Compound & Space group & Case & Theory & Remark & Result \\
\hline
H$_{2}$* → 2 H* on CH$_{2}$CHCH$_{2}$-precovered Mo(110) (2.7 CH$_{2}$CHCH$_{2}$/nm²) & - & 1.12 nm² cell & harmonic transition-state theory on RPBE//rev-vdW-DF2 & - & log10 of the forward rate constant in s⁻¹ at 200 °C 13.0; log10 of the forward rate constant in s⁻¹ at 300 °C 13.1; log10 of the forward rate constant in s⁻¹ at 400 °C 13.1; 300 °C reverse rate constant per site at unit coverages, log10(k/s⁻¹) 5.0; log10 of the reactive sticking coefficient at 300 °C, neglecting site blocking by the layer -0.4 \\
adsorbate-free α-Al$_{2}$O$_{3}$(0001) & - & ordered monolayer of the carboxylic acid C11H5F17O2 (R-COOH → RCOO* + H*, R = 1H,1H,2H,2H-perfluorodecyl, H* on a surface anion) & rev-vdW-DF2 & not checked against measurements; a small difference, which magnifies errors; at one density or more, a surface atom has sunk, which raises the work function, and another form may be as low & ΔE$_{rxn}$ per additional molecule for a coverage change from 2.04 to 2.56 nm⁻² (exothermic if negative) -2.0 eV \\
bare Ru(0001) & - & Mg atom (bonded to 2 C, and to 4 Ru of the surface) of intact adsorbed MgCp2, coverage 0.99 per nm² & RPBE ΔSCF on r2SCAN+rVV10 geometries & not checked against measurements; partly dissociated, with a bond stretched by over 18% & core-level Mg 2p3/2 binding-energy shift (relative to Mg bonded to 10 C in gaseous MgCp2, after adding the adsorbate-free surface's work function) -1.92 eV \\
one H trapped in an O vacancy in amorphous InGaZnO$_{4}$ & - & mean over 4 sites with 3 In + 1 Zn around the site & HSE06 & a learned potential made the glass; not checked against measurements & energy of reaction per H for incorporation of H from H$_{2}$ gas into the vacancy, q = 0 before and +1 after filling, E$_{F}$ at CBM (negative = exothermic) 0.06 eV; energy of reaction per H for incorporation of H from H$_{2}$ gas into the vacancy, q = +2 before and +1 after filling, E$_{F}$ at CBM (negative = exothermic) -0.88 eV \\
gaseous ZnEt(nBu) & - & name: butyl(ethyl)zinc & ωB97M-V//ωB97X-D3(BJ) & - & change in cation energy upon geometry optimization from the neutral structure -0.47 eV \\
polar orthorhombic (Pca21) HfO2 & - & clamped to the polar phase's (111) plane at -2% biaxial strain, in its own lowest orientation & r2SCAN & not checked against measurements & energy difference from the polar Pca2_1 film, E − E$_{film}$(Pca2_1) 0.0 meV per formula unit \\
isolated slab with 7 metal-atom layers built from bulk ferroelectric Pca21 ZrO$_{2}$ in the (101) orientation & - & polar axis c, bare & PBEsol on r2SCAN+rVV10 geometries & not checked against measurements; includes the effect of the field from its faces' net charge; it may have no barrier to the lower form; only metastable & surface excess energy per unit area relative to the parent crystal, averaged over both sides 1.772 J m-2; excess energy over the monoclinic bulk crystal (space group P21/c) 638.1 meV per cation \\
gaseous In(hfac) & - & name: (hexafluoroacetylacetonato)indium & ωB97X-D3(BJ) & - & E$_{ZPE}$ 1.820 eV \\
Al(111) with subsurface interstitial F & - & 2.0 F atoms/nm², most stable site 2.15 to 4.3 Å deep & r2SCAN+rVV10 on rescaled rev-vdW-DF2 geometries & the same calculation in rev-vdW-DF2 missed its lab check on pure metals; reference state: has an imaginary mode, so a lower structure may lie near & energy difference ΔE with respect to F at the surface adsorption site 1.78 eV \\
In-Ga-Zn oxide (amorphous, 5:1:6 metal atomic ratio) & - & In atom (neighbours O at 2.12, 2.14, 2.16, 2.16 and 2.22 Å; nearest metal Zn at 3.05 Å; 2.89 Å from the defect) at interstitial H (charge +1; as a hydroxyl; nearest metals Zn at 2.6 Å, Ga at 2.7 Å, Zn at 2.8 Å, Zn at 2.8 Å and In at 2.9 Å) & r2SCAN ΔSCF & not checked against measurements; a learned potential made the glass; without the cell's charged background, about 0.2 eV higher per unit of positive charge & In 3d core-level shift (CLS) from the mean In binding energy in the pristine film 0.94 eV \\
amorphous gallium-zinc oxide (1:5 Ga:Zn) & - & H atom (neighbours Zn at 1.66 Å (which has 3 O), Zn at 1.72 Å (3 O); nearest O at 2.69 and 2.71 Å) at an O vacancy holding one H (charge 0; as H on metal; the missing O was bonded to 5 Zn; nearest metals Zn at 2.0 Å, Zn at 2.2 Å, Zn at 2.2 Å, Zn at 2.4 Å and Zn at 2.4 Å) & LAK on r2SCAN geometries & a learned potential made the glass; it may ionize in a larger cell; this form is never the stable one in HSE06 & s-orbital spin population in the atom's PAW sphere 0.012 electrons \\
SiC & F-43m & Al on Si's site at the C core of the Lomer edge dislocation, Burgers vector 1/2⟨110⟩, line along ⟨110⟩, glide plane (001), core structure: 5/7 ring, one defect per 12.3 Å of line & HSE06 on r2SCAN geometries & the same calculation in r2SCAN missed its lab check in Si; the crystal between the cell's cores is strongly sheared & E$_{b}$ to the dislocation (q = -1, E$_{b}$ > 0 attractive) 1.22 eV \\
the reaction NH3* + Br* → NH2* + HBr* on Al-terminated Al3Ti(110) & - & - & r2SCAN+rVV10//rev-vdW-DF2 & not checked against measurements & energy of reaction with all species adsorbed separately 1.11 eV \\
an isolated pair of neutral Na and Xe atoms & - & lowest electronic state found, relative to the separate atoms & scalar-relativistic ωB97M-V & not checked against measurements & V(r = 2 Å) 4.206 eV; V(r = 2.2 Å) 2.239 eV; V(r = 2.4 Å) 1.220 eV; V(r = 2.6 Å) 0.691 eV; V(r = 2.8 Å) 0.411 eV; V(r = 3 Å) 0.258 eV \\
gas-phase ion-pair formation e⁻ + (SiMeCl2)2 → CH3SiCl2SiCl2CH2⁺ (rearranged) + H⁻ + e⁻ & - & parent molecule: 1,1,2,2-tetrachloro-1,2-dimethyldisilane & ωB97M-V//ωB97X-D3(BJ) & not checked against measurements & reaction threshold energy from thermochemistry at 0 K 9.23 eV \\
the gas-phase dissociative ionization e⁻ + Rh(allyl) → Rh + allyl⁺ + 2 e⁻ & - & - & ωB97M-V//ωB97X-D3(BJ) & not checked against measurements; a ground state's spin is unsure; an atom's spin-orbit lowering may be too small & reaction threshold energy from thermochemistry at 0 K 11.06 eV \\
amorphous TiO2 with 4.1 OH per nm² & - & reaction C5H7O2* + H2 → Hacac + H* at a full inhibitor layer of acetylacetone (enol) (bound by Hacac + OH* → C5H7O2* + H2O; 2.0 per nm²), 1.46 nm² cell & r2SCAN+rVV10 & one patch of a glass that a learned potential made & d$_{TS}$(H–O) of the bond formed in the reaction 1.22 angstrom; d$_{TS}$(H–Ti) of the bond formed in the reaction 1.83 angstrom; H-H distance at the transition state, for a bond that the reaction breaks 0.98 angstrom; O-Ti interatomic distance at the TS geometry (shorter of two bonds broken in the reaction) 2.01 angstrom; oxygen–titanium distance in the transition state for the longer of the two such bonds broken in the reaction 3.22 angstrom; lower limit of the transition-state imaginary frequency 550 1/cm \\
gas-phase electron–HfO$_{2}$ collision process yielding the HfO⁺ fragment ion, a neutral O atom and 2 free electrons & - & - & PBE0-D3(BJ)//ωB97X-D3(BJ) & not checked against measurements & reaction threshold energy from thermochemistry at 0 K 13.17 eV \\
gaseous As(NH2) & - & name: amidoarsenic & CCSD(T)//ωB97X-D3(BJ) & not checked against measurements; a ground state's spin is unsure & vertical ionization energy 7.77 eV; adiabatic ionization potential 7.49 eV; VEA 0.64 eV; EA_ad 0.71 eV \\
wurtzite ZnO with Be on 4.17% of the cation sites & - & stress-free, one quasi-random Zn46Be2O48 cell, uniform polarization reversal through the layered hexagonal structure & r2SCAN & not checked against measurements & energy barrier for polarization reversal 137.2 meV per formula unit; relative energy of the reversed state (initial state = 0, dopants not redistributed) 0.0 meV per formula unit; ½ΔP on switching, c-axis component 86.4 μC/cm² \\
near-interface V_O at the 4H-SiC(0001)/Al$_{2}$O$_{3}$ interface & - & 1.8 Å into the amorphous Al2O3 from interface 2, the C face, (000-1), of 4H-SiC against Al2O3, at a site bonded to 3 Al & HSE06 & one site in one model; the glass itself may hold the carrier; includes a wider rearrangement of the stack; not converged with the cell's size; a lower structure may be missing; this method missed its lab check; includes rebonding & vertical +2-to-+1 level measured from the valence band maximum of 4H-SiC 3.14 eV; E(q = +1, geometry of q = +2) − E(q = +1, relaxed geometry) 2.20 eV; mass-weighted structural difference between the equilibrium geometries in charge states +2 and +1 11.9 amu^½ Å \\
gaseous BBr2 & - & name: boron dibromide & ωB97X-D3(BJ) & - & E$_{ZPE}$ 0.101 eV \\
germanium & Fd$\bar{3}$m & intrinsic SF on (111), with 2×10²⁰ free holes per cm³ & PBEsol on r2SCAN geometries & not checked against measurements & fault energy per unit area 69.3 mJ/m² \\
oxygen atom transfer between PtCl2(CO) and N2O to give PtOCl2(CO) and N2 in the gas phase & - & - & ωB97M-V//ωB97X-D3(BJ) & this method missed its lab check on transition metals' reaction enthalpies; strong spin-orbit coupling is left out & ΔH$_{r}$(T = 298 K) -32.5 kJ mol⁻¹; reaction free energy ΔG at 100 °C and 1 bar -36.4 kJ mol⁻¹; reaction free energy ΔG at 200 °C and 1 bar -37.8 kJ mol⁻¹; reaction free energy ΔG at 300 °C and 1 bar -39.3 kJ mol⁻¹; reaction free energy ΔG at 400 °C and 1 bar -41.0 kJ mol⁻¹ \\